| formula | system | theory | remark | d_Ge-H [angstrom] | d<sub>min</sub>(Ge–Ge) [angstrom] | largest bonded Ge–Ge distance [angstrom] | r(Ge_surf–C_ads) [angstrom] |
|---|---|---|---|---|---|---|---|
| Si0.5Ge0.5(100), with OH on each dimer's Si and H on its Ge, on alternate sides of the row | surface Ge atom (bonded to H and 2 Ge, and to C of the adsorbate; 1.4 Å below the adsorbate-free surface's top heavy atom) beside reacted CO2 (inserted into a surface Ge-Si bond), coverage 0.82 per nm² | r2SCAN+rVV10 | one random arrangement of the alloy; other products may be lower | 1.53 | 2.43 | 2.44 | 2.00 |